{"formula": "Be_i in amorphous WSi2", "case": "relaxed from the largest voids, site-averaged", "xc": "RPBE on r²SCAN geometries", "remark": "the same calculation in r2SCAN missed its lab check; a learned potential made the glass; the glass settled further at some sites; single hops understate the barrier to diffusion", "minimum single-hop barrier [eV]": 0.66, "insertion energy at the transition state of the easiest hop, with respect to bulk Be [eV]": 0.59}
{"formula": "monolayer of MgCl2 stacked on an identically oriented SnS2 monolayer in the AbC BcA arrangement", "case": "sites labeled bottom to top, uppercase for anions and lowercase for cations, strained to the same lattice parameter", "xc": "DFT (LDA)", "remark": "not checked against measurements", "calculated band-gap energy [eV]": 1.44}
{"formula": "pseudomorphic Al0.25Ga0.75N on GaN(0001)", "case": "N atom (bonded to 1 Al at 1.90 Å and 3 Ga at 1.95 to 1.96 Å; 3.2 Å from the defect's centre; 1.0 Å into the Al0.25Ga0.75N from the interface at the Ga face (0001) of GaN) at an N vacancy (charge 0; spin moment 1 μB; 1.0 Å into the Al0.25Ga0.75N from the interface at the Ga face (0001) of GaN) in a stack", "xc": "PBEsol ΔSCF on HSE06 geometries", "remark": "atoms' shifts narrowly missed their lab check; one small model of the interface; the alloy is an ordered stand-in; the mean of any spin-split line", "N 1s core-level shift relative to the same atom in the defect-free structure [eV]": -0.15}
{"formula": "Si0.5Ge0.5(100)-(2×1):H with one H per dimer atom", "case": "C atom (in C9H17N2Zr; bonded to 3 H and N; one of 4 alike) of the adsorbed product of the step Si-H* + ZrCp(NMe2)3 → Si-Zr(C5H5)(NMe2)2* + HNMe2, adsorbate coverage of 0.82 per nm²", "xc": "HSE06 ΔSCF on r²SCAN+rVV10 geometries", "remark": "not checked against measurements; one random arrangement of the alloy; the product may have lower forms", "C 1s XPS peak shift on the binding-energy scale, referenced to the C site bonded to 3 H and N in the gas-phase ZrCp(NMe2)3 precursor [eV]": -0.36}
{"formula": "a-SiO2 terminated by OH at an areal density of 4.1 nm⁻²", "case": "band of the Si-O stretch of OH bonded to Si (the lower in wavenumber of 2 such; one mode per cell) at the reacting site before the step O-H* + O-Ru(EtCp)* → (O)2Ru* + EtCpH (earlier: Ru(EtCp)(dmpd) binds at O-H and loses dmpd as Hdmpd; dmpd = 2,4-dimethylpentadienyl), 1.5 nm² supercell", "xc": "rev-vdW-DF2", "remark": "such values missed their lab check in r2SCAN+rVV10; one small patch, and a learned potential made the glass", "vibrational frequency in the harmonic approximation [cm-1]": 876}
{"formula": "adlayer of 1,5-cyclooctadiene on the Rh(100) surface", "case": "1.82 nm² cell, cod: 1,5-cyclooctadiene", "xc": "RPBE//rev-vdW-DF2", "remark": "not checked against measurements", "average binding energy per adsorbate at 0.6 per nm², with negative meaning bound [eV]": -0.34, "average binding energy per adsorbate at 1.1 per nm², with negative meaning bound [eV]": -0.28, "average binding energy per adsorbate at 1.7 per nm², with negative meaning bound [eV]": 0.08, "average binding energy per adsorbate at 2.2 per nm², with negative meaning bound [eV]": 0.28, "average binding energy per adsorbate at 2.8 per nm², with negative meaning bound [eV]": 0.03, "average binding energy per adsorbate at 3.9 per nm², with negative meaning bound [eV]": 0.96}
{"formula": "wurtzite Al0.67Sc0.33N (0001) film on a W(110) bottom contact and under an Al(111) top contact, electrodes shorted", "case": "8 cation planes thick, ordered alloy with zigzag chains of the rarer cation, bcc W and fcc Al strained to fit the film, abrupt single-domain model, at the top electrode", "xc": "PBEsol on r²SCAN+rVV10 geometries", "remark": "the same calculation in r2SCAN+rVV10 missed its lab check; an electrode reconstructed; includes any change in the interface's bonding", "ΔφBn on switching P from pointing toward the electrode to pointing away from it [eV]": -0.08}
{"formula": "wurtzite GaN with Li on 8.33% of the cation sites and Hf on 16.7% of the cation sites", "case": "stress-free, one quasi-random Ga36Hf8Li4N48 cell, uniform polarization reversal through the layered hexagonal structure", "xc": "DFT (LDA)", "remark": "the same calculation in r2SCAN+rVV10 missed its lab check; real films switch at far lower fields", "forward-switching intrinsic Ec, from the steepest gradient of the energy–polarization path [MV/cm]": 21.6, "ideal coercive field from the steepest point of the switching energy profile, backward [MV/cm]": 23.5}
{"formula": "added fluorine atom in amorphous Ta75Si25", "case": "mean over sampled cells, zero-point vibrations neglected", "xc": "PBEsol on rescaled r²SCAN geometries", "remark": "not checked against measurements; a most stable site has a host atom moved to another place, and a lower one may have been missed; a learned potential made the glass", "solution energy per atom at the energetically most favourable site, relative to F2(g) [eV]": -2.20}
{"formula": "Cu2O", "sg": "Pn-3m", "case": "interstitial H, net spin 0 μB at charge +1 and 1 μB at charge 0, in a metastable form at charge 0", "xc": "hybrid DFT (HSE06)", "remark": "such energies were too low in their lab check", "vertical defect-to-conduction-band transition energy, initial charge 0 [eV]": 1.38, "classical (Franck-Condon) emission energy for radiative hole capture at charge 0 [eV]": 0.65}
{"formula": "cluster of 3 Zn atoms on the clean β-Mo2N(001) surface", "case": "lowest-energy non-flat-lying structure", "xc": "DFT-PBEsol", "shortest Zn-Zn distance in the cluster [Å]": 2.48, "shortest distance to a surface N atom [Å]": 2.11, "net Bader charge of the cluster [e]": -0.07, "cluster-projected net spin moment, Hirshfeld scheme [μB]": 0.0, "adhesion energy relative to the free cluster frozen in its supported geometry (positive = bound) [eV]": 3.15}
{"formula": "amorphous In-Ga-O with In:Ga = 1:2", "case": "O atom (bonded to 1 In and 2 Ga; 3.31 Å from the defect) at an O vacancy (charge +2; the missing O was bonded to 1 In and 2 Ga; nearest metals In at 2.1 Å, Ga at 2.2 Å, Ga at 2.4 Å, Ga at 3.0 Å and Ga at 3.7 Å)", "xc": "DFT (r2SCAN)", "remark": "not checked against measurements; a learned potential made the glass; includes a lasting rearrangement of the glass; without the cell's charged background, about 0.2 eV higher per unit of positive charge; with the core hole its sign may differ", "O 1s binding energy shift without final-state effects, relative to the O average in the defect-free film [eV]": 0.53, "O 1s binding energy shift without final-state effects, relative to the same atom in the absence of the defect [eV]": 0.13}
{"formula": "RhSi", "sg": "Pnma", "case": "vacancies created by randomly removing Si atoms, 12.0 defects per 100 lattice sites, i.e. 24% of the Si sublattice, static lattice, directionally averaged", "xc": "r²SCAN + Kubo-Greenwood on PBEsol geometries", "remark": "the lattice partly rebuilt itself on relaxing; a cell changed shape, which a film might not allow; not fully relaxed", "residual (zero-temperature) resistivity [μΩ·cm]": 173, "ρ_res/c (c = defect concentration) [μΩ cm per % of sites]": 14}
{"formula": "polar orthorhombic (Pca21) Hf0.25Zr0.75O2 with Mg on 3.12% of the cation sites and compensating vacancies on 1.56% of the O sites", "case": "stress-free, one quasi-random Zr24Hf7MgO63 cell", "xc": "r²SCAN+rVV10", "remark": "not checked against measurements", "tr(ε∞)/3": 4.91}
{"formula": "As2Se3", "sg": "C2/m", "case": "Ag on As's site, on the 4i site with 6 Se neighbours at a mean 2.68 Å", "xc": "r²SCAN+rVV10 with HSE06 band edges", "remark": "a further charge may be stable; this method missed its lab check", "maximum stable charge state, q_max [e]": 0.00}
{"formula": "MgZnO2:Sb (space group Pmc2₁) with Sb substituting 6.25% of Mg, [Sb_Mg] = 1.3×10²¹ cm⁻³", "case": "ordered alloy, periodic array of neutral dopants, at the undoped r2SCAN lattice, site symmetry m", "xc": "DFT (r2SCAN)", "remark": "not checked against measurements; another form is close in energy, and other methods may prefer it", "lattice strain along a if the cell were freed [%]": 0.343, "relaxed-cell strain along b [%]": 0.224, "lattice strain Δc/c₀ at zero stress [%]": 1.214, "(Δa/a)/N_dopant [Å³]": 4.48, "calculated change in Eg due only to the lattice strain from the dopants [eV]": -0.067}
{"formula": "β-Si3N4(0001) with 6.0 NH2 and 6.0 NH per nm²", "case": "band of the symmetric N-H stretch of hydrogen-bonded NH2 bonded to Hf and Si (one mode per cell) at the reacting site after the step N-H* + HfCl4 → N-HfCl3* + HCl, 1.5 nm² cell", "xc": "r²SCAN+rVV10", "remark": "the product may have lower forms", "mean length of the bonds involved in the stretch [Å]": 1.021, "interatomic force constant along the bond axis, from the Cartesian Hessian [eV/Å²]": 38.2, "H···Cl hydrogen-bond length [Å]": 2.29}
{"formula": "clean Al(111)", "case": "Zn atom (bonded to 7 Al of the surface) of the adsorbed product of the step ZnEt* → Zn* + Et* (earlier: ZnEt2 dissociates at its bond to Et), adsorbate coverage of 0.91 per nm²", "xc": "r²SCAN ΔSCF on r²SCAN+rVV10 geometries", "remark": "not checked against measurements; the product may have lower forms", "work-function-corrected Zn 2p3/2 core-level shift relative to Zn bonded to 2 C in gaseous ZnEt2 (adsorbate-free surface Φ added) [eV]": -2.77, "initial-state part of the Zn 2p3/2 shift (relative to Zn bonded to 2 C in gaseous ZnEt2, after adding the adsorbate-free surface's work function) [eV]": 1.09, "final-state (screening) part of the Zn 2p3/2 shift (relative to Zn bonded to 2 C in gaseous ZnEt2, after adding the adsorbate-free surface's work function) [eV]": -3.86}
{"formula": "in-plane diffusion of S in the Σ = 7 (321)[-111] symmetric tilt grain boundary of Cu (fcc)", "xc": "DFT (r2SCAN)", "remark": "this method missed its lab check; may depend on the cell's width", "change in diffusion activation energy from bulk to boundary (direction of lowest activation energy) [eV]": -0.24, "activation energy of the triple product sδD_gb minus that of bulk diffusion (easiest direction) [eV]": -1.33}
{"formula": "Mo", "sg": "Im-3m", "case": "Cu-S pair (Cu on Mo's site and S on Mo's site), 108-site supercell", "xc": "DFT (r2SCAN)", "d(Cu–S) in the lowest-energy structure found [Å]": 3.06}
{"formula": "amorphous multicomponent oxide with In, Ga and Zn cations in a mole ratio of 1:3:2", "case": "O atom (bonded to 2 Ga and 1 Zn; 2.62 Å from the defect) at an O vacancy with one H 3.9 Å away (charge -1; as H on metal; the missing O was bonded to 2 Ga and 1 Zn; the metals nearest to the vacant site are Zn at 1.2 Å, Ga at 1.8 Å, Ga at 2.2 Å, Zn at 3.1 Å and Zn at 3.6 Å)", "xc": "HSE06 on r²SCAN geometries", "remark": "such values missed their lab check; a learned potential made the glass; metals trap two of the electrons, and in HSE06 such forms are almost never as stable as charge +1; includes a lasting rearrangement of the glass", "nuclear quadrupole coupling constant C_Q of ¹⁷O [MHz]": 3.23}
{"formula": "rock salt Zn0.67Mg0.33O with S on 4.17% of the anion sites", "case": "stress-free, one quasi-random Zn32Mg16O46S2 cell", "xc": "HSE06 on r²SCAN+rVV10 geometries", "remark": "not checked against measurements", "VBO vs. wurtzite phase, anion-site alignment [eV]": 0.41, "conduction band minimum relative to that of the wurtzite phase, anion-aligned [eV]": 0.56}
{"formula": "amorphous Ga-Zn-O with Ga:Zn = 2:1", "case": "O atom (bonded to 2 Ga and 1 Zn at 1.83 to 1.97 Å), no defects, quench #8", "xc": "r²SCAN with semicore states", "remark": "such values missed their lab check; a learned potential made the glass", "nuclear quadrupole coupling constant C_Q of ¹⁷O [MHz]": 5.44}
{"formula": "amorphous In-Ga-O with In:Ga = 2:1", "case": "O atom (neighbours Ga at 1.93 Å (which has 4 O), In at 2.10 Å (6 O), In at 2.17 Å (6 O), In at 2.34 Å (7 O)), quenched structure 4, no defects, broadening of 1 eV, energy axis shifted so the ZnO peak matches experiment", "xc": "LAK with a full core hole on r²SCAN geometries", "remark": "such values missed their lab check; a learned potential made the glass", "photon energy at which the O K-edge absorption cross section first reaches 0.25 Mb [eV]": 532.34, "centroid energy of the O K-edge absorption spectrum between 528 and 548 eV [eV]": 538.57, "O K-edge NEXAFS peak position (1st of 2) [eV]": 534.0, "position of the 2nd of 2 oxygen K-edge absorption peaks [eV]": 538.2}
{"formula": "rearranged form of bare β-Ga2O3(010), then modified (O replaced by 2 Cl: 0.7 per nm²)", "case": "recoil ejection of GaCl from the surface, E_kick = 10.31 eV away from the surface along its normal, on GaCl as a whole incl. bridging ligands, single run, 3 Ga-O and 1 Cl-Ga anchoring bonds, Ga 0.93 Å below the topmost atom, 1.37 nm² cell, 0 K", "xc": "r²SCAN molecular dynamics", "ΔPE at 13.49 fs [eV]": 1.51, "ΔPE at 26.52 fs [eV]": 3.21, "ΔPE at 42.05 fs [eV]": 4.27, "ΔPE at 62.44 fs [eV]": 5.20, "ΔPE at 85.98 fs [eV]": 6.08, "ΔPE at 112.21 fs [eV]": 6.69}
{"formula": "reaction Hf(CH3O)(MeCp)2(NH)* → Hf(MeCp)2(NH)* + CH3O* on Hf/N-terminated HfN(100)", "xc": "harmonic transition-state theory on r²SCAN+rVV10//rev-vdW-DF2", "remark": "the same calculation in rev-vdW-DF2 missed its lab check on barriers; an adsorbate's ring lies on the surface, and has nearly left its metal; the barrier may be too low, as DFT didn't follow the whole path", "base-10 logarithm of the per-site reverse rate constant in s⁻¹ at 300 °C and unit coverages": -3.6}
{"formula": "c-BN", "case": "Ar_i", "xc": "DD-RSH-CAM", "remark": "the carriers may be the host's own; a lower state may be missing; this method missed its lab check", "maximum stable charge state, q_max [e]": 2, "lowest stable charge state [e]": -2}
{"formula": "Ge vacancy near the Al2O3/Ge(001) interface", "case": "depth 3.3 Å into Ge measured from interface 1, the upper Ge(001) face facing Al2O3, site bonded to 4 Ge, Fermi energy at the Ge VBM, μ_Ge referenced to Ge", "xc": "DFT (r2SCAN)", "remark": "one site in one model; not converged with the cell's size; not checked against measurements", "formation energy, charge state -2 [eV]": 2.14, "formation energy, charge state -3 [eV]": 2.67, "formation energy, charge state -4 [eV]": 3.45}
{"formula": "TeZn", "sg": "F-43m", "case": "V_Zn–V_Zn, lowest formation energy configuration for each q", "xc": "DD-r²SCAN", "remark": "the pair may not be bound; not checked against measurements", "defect relaxation volume in charge state -4 at EF = E_VBM [Å³]": -25.1, "trace of the relaxation volume tensor for q = -4, EF at the CBM [Å³]": -92.7, "(dE_f/dε_∥)_min over orientations, (001) biaxial strain, tension positive, q = -4, EF = E_VBM [meV/%]": 68, "maximum dE_f/dε over defect orientations for biaxial tensile strain in the (001) plane, q = -4, EF at the VBM [meV/%]": 83, "rate of change of the formation energy with uniaxial-stress tensile strain along [110], q = -4, Fermi energy at the valence band edge, lowest value over orientations [meV/%]": 34, "strain coefficient of the formation energy (tension positive) for uniaxial loading along [110] with free lateral relaxation, most positive over orientations, charge -4, Fermi level at EV [meV/%]": 46}
{"formula": "clean (10-10)-oriented slab of wurtzite ZnO", "case": "etch step (*Br)2(*O)2(*OH)Zn → the surface without it + ZnBr2(g) (ZnBr2 leaving; once the site has reacted with 2 HBr), surface unit cell of 1.34 nm²", "xc": "r²SCAN+rVV10", "remark": "not checked against measurements", "reaction energy to the separated products [eV]": 3.16, "ΔE_des of the gaseous product [eV]": 2.97}
{"formula": "CoSi2", "sg": "Fm-3m", "case": "Cr_i–V_Co, in a hole beside the vacant site", "xc": "RPBE + defect scattering theory", "remark": "not checked against measurements; it's magnetic in only some functionals", "residual resistivity increase per at.% of defects, dilute limit [μΩ cm per at.%]": 22.4}
{"formula": "substitutional Zn on the Ti site in amorphous TiB2", "case": "averaged over the different sites", "xc": "DFT (r2SCAN)", "remark": "not checked against measurements; a learned potential made the glass", "substitution energy relative to bulk Zn and bulk Ti [eV]": 2.72}